Simulation summary

r²SCAN+U run on CuMnTeO6 in #102, at 300 K finished: lattice contribution to the thermal conductivity parallel to a = 9.6 W/mK, κ_lat (b axis) = 9.6 W/mK, κL along c = 11 W/mK
DFT (r2SCAN) run on CrN in #194, at 300 K finished: lattice contribution to the thermal conductivity parallel to a = 78 W/mK, κ_lat (b axis) = 78 W/mK, κL along c = 86 W/mK; vs observed: CrN (Fm-3m): thermal conductivity 11.9 W/(m K) (293 K, zero porosity); CrN (NaCl type, Fm-3m): thermal conductivity 11.9 W/(m K)
r²SCAN+rVV10 run on PdSiSe3 in #12, at 600 K finished: lattice contribution to the thermal conductivity = 4.0 W/mK, monoisotopic lattice thermal conductivity = 4.1 W/mK, lattice thermal conductivity including grain-boundary scattering (100 nm grains) = 3.1 W/mK, lattice thermal diffusivity αL = 2.3 mm²/s, volumetric heat capacity at constant volume = 1.69 MJ/(m³ K), anharmonic phonon linewidth as a percentage of phonon frequency (weighted by heat capacity) = 1.9
r²SCAN+U run on La2NiSnO6 in P21/c, at 300 K finished: lattice contribution to the thermal conductivity parallel to a = 4.9 W/mK, κ_lat (b axis) = 3.9 W/mK, κL along c = 4.7 W/mK
DFT (r2SCAN) run on Cu3NbTe2S2 in #35, at 600 K finished: lattice contribution to the thermal conductivity = 2.4 W/mK, monoisotopic lattice thermal conductivity = 2.4 W/mK, lattice thermal conductivity including grain-boundary scattering (100 nm grains) = 1.7 W/mK, lattice thermal diffusivity αL = 1.4 mm²/s, volumetric heat capacity at constant volume = 1.73 MJ/(m³ K), anharmonic phonon linewidth as a percentage of phonon frequency (weighted by heat capacity) = 4.9
DFT (r2SCAN) run on ordered Mg2Sn0.5Ge0.5 in #166, at 300 K finished: lattice contribution to the thermal conductivity parallel to a = 5.9 W/mK, κ_lat (b axis) = 5.9 W/mK, κL along c = 5.3 W/mK
DFT (r2SCAN) run on CaWO4 in #13, at 300 K finished: lattice contribution to the thermal conductivity parallel to a = 3.1 W/mK, κ_lat (b axis) = 2.0 W/mK, κL along c = 4.3 W/mK; vs observed: CaWO4 (I41/a): thermal conductivity 4.6 W/(m K) (single crystal)
DFT (r2SCAN) run on In2SnSiP4 in #42, at 600 K (remark: metallic, and in good metals electrons carry most of the heat; the lattice part leaves out scattering by electrons, so may be too high) finished: lattice contribution to the thermal conductivity = 3.7 W/mK, monoisotopic lattice thermal conductivity = 3.7 W/mK, lattice thermal conductivity including grain-boundary scattering (100 nm grains) = 2.2 W/mK, lattice thermal diffusivity αL = 2.2 mm²/s, volumetric heat capacity at constant volume = 1.70 MJ/(m³ K), anharmonic phonon linewidth as a percentage of phonon frequency (weighted by heat capacity) = 2.6
r²SCAN+rVV10 run on RbLaSe4 in #125, at 300 K finished: lattice contribution to the thermal conductivity parallel to a = 1.7 W/mK, κ_lat (b axis) = 1.7 W/mK, κL along c = 0.79 W/mK
DFT (r2SCAN) run on RbPbIO6 in P6322, at 600 K finished: lattice contribution to the thermal conductivity = 1.3 W/mK, monoisotopic lattice thermal conductivity = 1.3 W/mK, lattice thermal conductivity including grain-boundary scattering (100 nm grains) = 1.1 W/mK, lattice thermal diffusivity αL = 0.60 mm²/s, volumetric heat capacity at constant volume = 2.14 MJ/(m³ K), anharmonic phonon linewidth as a percentage of phonon frequency (weighted by heat capacity) = 4.8
r²SCAN+U run on Ba4CoNbO8 in #65, at 600 K finished: lattice contribution to the thermal conductivity = 2.2 W/mK, monoisotopic lattice thermal conductivity = 2.2 W/mK, lattice thermal conductivity including grain-boundary scattering (100 nm grains) = 1.8 W/mK, lattice thermal diffusivity αL = 0.89 mm²/s, volumetric heat capacity at constant volume = 2.50 MJ/(m³ K), anharmonic phonon linewidth as a percentage of phonon frequency (weighted by heat capacity) = 6.4
DFT (r2SCAN) run on WTeO6 in #148, at 300 K finished: lattice contribution to the thermal conductivity = 28 W/mK, monoisotopic lattice thermal conductivity = 28 W/mK, lattice thermal conductivity including grain-boundary scattering (100 nm grains) = 17 W/mK, lattice thermal diffusivity αL = 11 mm²/s, volumetric heat capacity at constant volume = 2.46 MJ/(m³ K), anharmonic phonon linewidth as a percentage of phonon frequency (weighted by heat capacity) = 1.2